Formula, Space group, System, Method, Remark, Result, measured
cubic NaLi₃Mo₂Tc₂O₁₂, #201, -, r2SCAN, -, volume per atom 10.3 Å³ per atom, -
kesterite-type copper zinc germanium sulfide, -, -, AFQMC on cohesion (with the RPA's size correction), -, AFQMC atomization energy per atom 3.70 eV atom⁻¹; proportion of the cohesion energy arising from correlation effects 47 %, -
rhombohedral AlCrO₃, #148, (2-1-13) facet, r²SCAN+U, -, E_surf 2.07 J/m2, -
hexagonal ZrNH, #189, -, r2SCAN, -, ΔHf -1.36 eV atom⁻¹, -
orthorhombic Na₄AlNH₄, #36, -, r²SCAN+rVV10, -, ΔHf -0.54 eV atom⁻¹, -
BaLa5Ga3, Pmc21, -, r2SCAN, -, crystallographic density Dx 5.88 g/cm3; decomposition energy ΔEd (compound minus competing phases) 33 meV/atom; cohesion energy 3.82 eV atom⁻¹; D(EF) 0.36 per eV per atom, -
Ba6Tc5O18, R-3m, (0001) surface, PBEsol, -, vacuum work function 2.99 eV, -
NdMn2SnSi, I4mm, -, r2SCAN, 4f levels left out, calculated energy band gap 0.00 eV, -
orthorhombic WRu, #51, -, r2SCAN, -, net magnetic moment μ 0.00 Bohr magnetons per atom, -
rhombohedral rubidium metaphosphate, #160, -, "an optimally tuned hybrid (PBE-based, with a spin-orbit correction)", -, calculated lowest direct band gap minus fundamental band gap from the optimally tuned hybrid 0.22 eV, -
orthorhombic WCo₄Pd₅, #65, -, r2SCAN, -, calculated energy band gap 0.00 eV, -
monoclinic MgZnS₂, #14, -, r²SCAN+rVV10, -, crystallographic density Dx 3.00 g/cm3; cohesion energy 3.64 eV atom⁻¹, -
hexagonal FeRhO₃, #194, -, HSE06, -, calculated energy band gap 2.18 eV, -
trigonal Zr₂TaFe₆, #164, -, r2SCAN, -, decomposition energy ΔEd (compound minus competing phases) 13 meV/atom; cohesion energy 5.41 eV atom⁻¹; D(EF) 0.69 per eV per atom, -
monoclinic K₄Ti₅(CN₂)₁₀, #12, -, r2SCAN, the magnetic order is undecided, largest site-resolved magnetic moment 0.60 Bohr magnetons; magnetic polarization J 0.09 T; abs((N_↑ − N_↓)/(N_↑ + N_↓)) at EF 100 %; min(E_non-FM) − EFM 0.0 meV per magnetic atom, -
hexagonal NaSrP, #189, -, r2SCAN, -, net magnetic moment μ 0.00 Bohr magnetons per atom, -
orthorhombic Cr₃TeSe₂, #63, -, r²SCAN+rVV10, -, volume per atom 20.4 Å³ per atom, -
orthorhombic Na₂LiMnAs₂, #72, -, r2SCAN, -, crystallographic density Dx 3.44 g/cm3; decomposition energy ΔEd (compound minus competing phases) 24 meV/atom; cohesion energy 2.76 eV atom⁻¹; D(EF) 0.22 per eV per atom, -
orthorhombic Ga₂Sn₂O₅, #37, -, r²SCAN+rVV10, -, calculated energy band gap 2.61 eV, -
PaOs3B, P-6m2, (11-20) surface, r2SCAN, -, vacuum work function 4.36 eV, -
R8 germanium, -, (01-12) facet, r2SCAN, -, vacuum work function 4.53 eV, "Ge (diamond, Fd-3m): work function 4.8 eV"
CdTeO2F2, Cmcm, (110) surface, r2SCAN, -, ionization energy 7.41 eV, -
monoclinic LiMnOs₃, #12, -, r2SCAN, -, largest site-resolved magnetic moment 3.72 Bohr magnetons; magnetic polarization J 0.00 T; abs((N_↑ − N_↓)/(N_↑ + N_↓)) at EF 0.00 %; min(E_non-FM) − EFM -248 meV per magnetic atom, -
monoclinic SrInRhO₄, #14, -, r2SCAN, -, ΔHf -1.90 eV atom⁻¹, -